r²SCAN+rVV10 gives CoO2H [Pbcn] a volumetric mass density of 5.68 g/cm³, an E_hull (compound itself excluded from the hull) of 21 meV per atom and a cohesion energy of 4.54 eV/atom. Experiment gives CoO2H (R-3m) a density of 4.6 g/cm³. r²SCAN+rVV10 gives Cu2MnHfS4 [Pm] an E_form of -1.03 eV/atom. r2SCAN meta-GGA gives TcAs4(1 0 0) [P-1] a surface formation energy of 0.88 J/m^2. r2SCAN meta-GGA gives CoPdCu6(3 1 1) [Fm-3m] a surface formation energy of 1.85 J/m^2.